First-principles data

formula, symmetry, case, theory, remark, result
gas-phase reaction SiF3(NMe2) → SiHF3 + MeN=CH2, -, -, PBE0-D3(BJ), not checked against measurements, activation entropy at 298 K and 1 bar (one step) 7 J/(mol K)
alpha-Al2O3, R-3c, "Mg on Al's site next to Mg on Al's site, charge -1, spin 1/2, about C1 symmetry, nucleus: O with 4 Al at 1.85 to 1.99 Å, 2.62 Å from the atom with the most spin", PBEsol on HSE06 geometries, -, isotropic ¹⁷O hyperfine coupling a -0.18 MHz; axial ¹⁷O hyperfine coupling b (A∥ = a + 2b) -4.51 MHz; quadrupole coupling eQVzz/h of ¹⁷O 2.05 MHz; net spin on the atom (in its Voronoi cell) 0.026 electrons
a single W adatom on two layers of pseudomorphic Re on Ru(0001), -, -, r²SCAN+rVV10, this method missed its lab check on metal adatoms; the added element's arrangement is assumed, adsorption energy from the free atom (negative if bound) -6.257 eV
HfZrO4, Pc, "Al on Hf's site next to Si on Hf's site, polar orthorhombic phase, Hf and Zr in alternate (001) planes, charge -1, C1 symmetry, local vibrational mode: the 3rd highest of 3", DFT (r2SCAN), "its lab check passed, but had no case like this", isotope shift of the harmonic wavenumber (³⁰Si in place of ²⁸Si at the defect's Si) -11.0 cm-1; isotope shift of the harmonic wavenumber (¹⁸O in place of ¹⁶O at an O 1.66 Å from the defect's Si) -14.5 cm-1